First-principles data

Calculations on Ti₂TaRu₃ (Cmmm) with vdW-DF3-opt2 yield a density of electronic states g(E) within roughly 0.2 eV on either side of the Fermi level of 0.687 states/eV per atom. Calculations on Fe5Si (P-62m) (+0.5% biaxial strain in the (0001) plane) with GGA-PBEsol yield a density of electronic states g(E) within roughly 0.2 eV on either side of the Fermi level of 1.147 states/eV per atom, a spin polarisation of the electronic states near the Fermi level of 15.07 %, a maximum spin magnetic moment on a single atom of 0.968 μB, a magnetocrystalline anisotropy K per atom (K > 0 for an easy axis) of -0.007 meV/atom, a magnetocrystalline anisotropy constant K (K > 0 for an easy axis) of -0.110 MJ/m³ and an orbital moment m_orb of the most strongly magnetic element of 0.024 μB. Calculations on Zr₂ScRh₃ (Immm) (with the lattice vectors of Zr₂TiRh₃) with BEEF-vdW yield a density of electronic states g(E) within roughly 0.2 eV on either side of the Fermi level of 0.624 states/eV per atom. Calculations on Pt₂AgSn₄ (R-3m) with WC yield a density of electronic states g(E) within roughly 0.2 eV on either side of the Fermi level of 0.342 states/eV per atom. With r2SCAN meta-GGA, we obtain for Hf₂Pd₃Ag (P4mm) a density of electronic states g(E) within roughly 0.2 eV on either side of the Fermi level of 0.335 states/eV per atom, a G_Hill of 63.17 GPa, a polycrystalline Young's modulus (Hill) of 167.9 GPa, an elastic modulus C11 of 216.7 GPa, an elastic modulus C12 of 157.0 GPa and an elastic modulus C13 of 117.4 GPa. With r2SCAN meta-GGA, we obtain for SrCuZnAs2 (I-4m2) a density of electronic states g(E) within roughly 0.2 eV on either side of the Fermi level of 0.364 states/eV per atom. Calculations on K2FeRuO6 (R3m) (-1.5% uniaxial strain along [0001], other dimensions held) with GGA-PBEsol yield a density of electronic states g(E) within roughly 0.2 eV on either side of the Fermi level of 0.351 states/eV per atom, a spin polarisation of the electronic states near the Fermi level of -24.42 %, a maximum spin magnetic moment on a single atom of 1.142 μB, a strain energy of 0.937 meV/atom and a uniaxial normal stress (compression negative) of -1.077 GPa. With rev-vdW-DF2, we obtain for HfZrTiSe₆ (Cm) (uniaxially strained by +2% along [100], zero transverse strain) a density of electronic states g(E) within roughly 0.2 eV on either side of the Fermi level of 0.171 states/eV per atom, a strain energy of 2.990 meV/atom and a uniaxial normal stress (compression negative) of 2.132 GPa. With r2SCAN meta-GGA, we obtain for La₂Pt₄InSi₃ (P-4m2) (biaxially strained by +1% in the (001) plane) a density of electronic states g(E) within roughly 0.2 eV on either side of the Fermi level of 0.468 states/eV per atom, a strain energy of 1.981 meV/atom and a mean in-plane stress σ_∥ (positive = tensile) of 1.444 GPa. With MS0, we obtain for ScPdCu₃Ni (R3m) (biaxially strained by +1.5% in the (0001) plane) a density of electronic states g(E) within roughly 0.2 eV on either side of the Fermi level of 0.446 states/eV per atom. Calculations on Ru₂NiGa₂ (I4mm) with r2SCAN meta-GGA yield a density of electronic states g(E) within roughly 0.2 eV on either side of the Fermi level of 1.153 states/eV per atom. Calculations on Co₄Ni₃Ru (P2/m) with GGA-PBEsol yield a density of electronic states g(E) within roughly 0.2 eV on either side of the Fermi level of 1.294 states/eV per atom, a spin polarisation of the electronic states near the Fermi level of -42.43 % and a maximum spin magnetic moment on a single atom of 1.697 μB. With mBEEF, we obtain for InGa₄P₂N₂Sb (Cm) a density of electronic states g(E) within roughly 0.2 eV on either side of the Fermi level of 0.108 states/eV per atom. Calculations on TiNbMo5 (Fmm2) (-1% uniaxial strain along [010]) with r2SCAN meta-GGA yield a density of electronic states g(E) within roughly 0.2 eV on either side of the Fermi level of 0.804 states/eV per atom, a strain energy of 1.224 meV/atom and a uniaxial normal stress (compression negative) of -2.381 GPa. With r2SCAN meta-GGA, we obtain for Ti₃Zn (I4/mmm) a density of electronic states g(E) within roughly 0.2 eV on either side of the Fermi level of 0.962 states/eV per atom and a mean magnitude of the group velocity on the Fermi surface of 2.177 10⁵ m/s. With SCAN, we obtain for L12 Pt₃Ag (ε_[111] = +1.5%, uniaxial) a density of electronic states g(E) within roughly 0.2 eV on either side of the Fermi level of 0.865 states/eV per atom and a mean magnitude of the group velocity on the Fermi surface of 4.142 10⁵ m/s. Calculations on ordered NaZnGe₀.₅Sn₀.₅ (P-6m2) with PBEsol+SOC (remark: doubtful) yield a density of electronic states g(E) within roughly 0.2 eV on either side of the Fermi level of 0.358 states/eV per atom. Calculations on Hf₃Ta₃Si₄ (Amm2) (uniaxially strained by +2% along [100], zero transverse strain) with GGA-PBEsol yield a density of electronic states g(E) within roughly 0.2 eV on either side of the Fermi level of 0.310 states/eV per atom, a strain energy of 5.064 meV/atom and a uniaxial normal stress (compression negative) of 5.073 GPa. Calculations on GaB₃N₂P₂ (Pm) with HSE06 hybrid DFT yield a density of electronic states g(E) within roughly 0.2 eV on either side of the Fermi level of 0.110 states/eV per atom. Calculations on ScFeC2 (Amm2) with r2SCAN meta-GGA yield a density of electronic states g(E) within roughly 0.2 eV on either side of the Fermi level of 0.481 states/eV per atom, a mean magnitude of the group velocity on the Fermi surface of 2.691 10⁵ m/s, a spin polarisation of the electronic states near the Fermi level of -53.20 % and a maximum spin magnetic moment on a single atom of 1.694 μB. With r2SCAN meta-GGA, we obtain for V₅Ga₄ (I4/mmm) (with the lattice vectors of V₅Al₄) a density of electronic states g(E) within roughly 0.2 eV on either side of the Fermi level of 0.484 states/eV per atom. Calculations on BaCuZn2 (Cmcm) (+0.75% uniaxial strain along [100]) with DFT-LDA yield a density of electronic states g(E) within roughly 0.2 eV on either side of the Fermi level of 0.504 states/eV per atom. Calculations on Sc5SiTe4 (I4/m) with r2SCAN meta-GGA yield a density of electronic states g(E) within roughly 0.2 eV on either side of the Fermi level of 0.593 states/eV per atom. With r2SCAN meta-GGA, we obtain for ScHfAu₄Si₂ (Amm2) (biaxially strained by -0.8% in the (001) plane) a density of electronic states g(E) within roughly 0.2 eV on either side of the Fermi level of 0.253 states/eV per atom, a strain energy of 1.771 meV/atom and a mean in-plane stress σ_∥ (positive = tensile) of -2.079 GPa.